Simulation summary

compound & space group & case & method & remark & ΔE$_{sub}$ [eV] \\
\hline
InGaAlAs$_{3}$ & P3m1, trigonal & substitutional Sn impurity at the In site, 1 in 4 & LDA & doubtful: it includes the strain energy of another functional's geometry & 0.81 \\
marcasite-type ruthenium diantimonide & - & substitutional Pb impurity at the Sb site, 1 in 16 & PBE & doubtful: it includes the strain energy of another functional's geometry & 1.09 \\
Mg4Se3S & Pm-3m & Cl substituting for S, 1 in 4 & PBE & doubtful & 0.72 \\
Rh$_{2}$Sn & Pnma, orthorhombic & substitutional Ga impurity at the Sn site, 1 in 8 & MACE-MPA-0 (machine-learned potential) & - & -0.12 \\
InAlPAs & R3m, rhombohedral & substitutional Ge impurity at the In site, 1 in 7 & LDA & - & 0.93 \\
fluorite-type platinum dialuminide & Fm-3m, cubic & substitutional Sn impurity at the Al site, 1 in 16 & PET-MAD-S 1.6 (machine-learned potential) & - & 0.85 \\
InGa$_{3}$Se$_{4}$ & P3m1, trigonal & substitutional Zn impurity at the Ga site (site 2 of 3), 1 in 12 & LDA & doubtful: it includes the strain energy of another functional's geometry & 0.55 \\
Ti$_{4}$Ge$_{3}$Si$_{5}$ & C2, monoclinic & substitutional Al impurity at the Ge site (site 2 of 3), 1 in 9 & LDA & doubtful: it includes the strain energy of another functional's geometry & 0.11 \\
ScGaAl$_{2}$N$_{4}$ & Pm, monoclinic & substitutional Cd impurity at the Ga site, 1 in 4 & r2SCAN & - & 4.07 \\
Cd$_{5}$S$_{2}$SeTe$_{2}$ & Cm, monoclinic & substitutional As impurity at the Te site (site 2 of 2), 1 in 6 & LDA & doubtful: it includes the strain energy of another functional's geometry & 1.12 \\
delta-Al3Ni2 & P-3m1 & Ga substituting for Al (11-fold site), 1 in 18 & PET-OMat-S (machine-learned potential) & - & 0.29 \\
Fe$_{2}$CoNi$_{5}$ & Pmmm, orthorhombic & substitutional Cr impurity at the Fe site, 1 in 8 & r2SCAN & doubtful: it includes the strain energy of another functional's geometry & 0.82 \\
indium antimonide & P3m1, trigonal & substitutional Pb impurity at the In site, 1 in 18 & MACE-MPA-0+D3(BJ) (machine-learned potential) & - & 0.73 \\
Ni$_{6}$GaSi & P4/mmm, tetragonal & substitutional Cu impurity at the Ni site (next to 4 Ga and 8 Ni), 1 in 24 & PBEsol & - & 0.15 \\
TiSTe & - & substitutional P impurity at the S site in a sheet, under +3% of biaxial strain in its plane, 1 in 12 & PBEsol & - & 1.59 \\
ZrPtS2Se2 & P3m1 & Br substituting for S (next to 3 Zr), 1 in 8 & PET-MAD-S 1.6 (machine-learned potential) & doubtful: it includes the strain energy of another functional's geometry & 0.11 \\
MoVS4 & P-6m2 & Bi substituting for Mo, 1 in 4 & SevenNet-0 (machine-learned potential) & doubtful: it includes the strain energy of another functional's geometry & 4.76 \\
In$_{2}$PSb & R3m, rhombohedral & substitutional S impurity at the P site, 1 in 7 & PBE & - & -0.24 \\
CeLaFe2Si2 & P4mm & Ba substituting for La, 1 in 4 & PBEsol & - & 1.40 \\
HfZr$_{4}$N$_{5}$ & C2/m, monoclinic & substitutional O impurity at the N site (site 1 of 3), 1 in 15 & r2SCAN+rVV10 & doubtful: it includes the strain energy of another functional's geometry & -1.44 \\
TaPt2S4Se2 & P-3m1 & P substituting for Se, 1 in 8 & PET-OMAD-S (machine-learned potential) & doubtful: it includes the strain energy of another functional's geometry & 0.52 \\
BiNb$_{2}$SbS$_{4}$ & P-3m1, trigonal & substitutional Br impurity at the S site (site 2 of 2), 1 in 16 & PBE & doubtful & 0.84 \\
PbSb$_{2}$Te$_{4}$ & - & substitutional Ag impurity at the Pb site in a sheet, 1 in 4 & PBEsol & - & 1.08 \\
HfSn$_{3}$O$_{8}$ & P2/m, monoclinic & substitutional Bi impurity at the Sn site (site 2 of 2), 1 in 6 & LDA & doubtful: it includes the strain energy of another functional's geometry & 2.76 \\